In2AlP2Sb [I-4m2], at the lattice parameters of In2AlAs2Sb by GGA-PBEsol (remark: doubtful: the gap is so narrow that the bands may be crossed or inverted) → theoretical smallest direct gap 0.041 eV
KH [Fm-3m] by rSCAN → theoretical smallest direct gap 3.820 eV